Simulation summary

According to DFT-r2SCAN, Ge3ZnS3Se [R3m, No. 160] (remark: doubtful: it includes the strain energy of another functional's geometry) has a formation energy of -0.25 eV per atom. According to PET-OMAD-S (machine-learned potential), Zr2N2Te [P-3m1, No. 164] has a bulk modulus of 135 GPa. According to DFT-HSE06, ordered Si0.125Ge0.875 [P-4m2, No. 115] (P = 4.5 GPa) has a computed smallest direct gap of 1.008 eV. At the HSE06+D3 level, SrAl2SnO6 [P-3m1, No. 164] shows a density of 4.991 g/cm³, a mean distance to the nearest neighbour of 1.913 Å, a lattice constant a of 3.459 Å, a lattice constant c of 11.44 Å and a mean distance from the Sr site to its 6 nearest neighbours of 2.439 Å.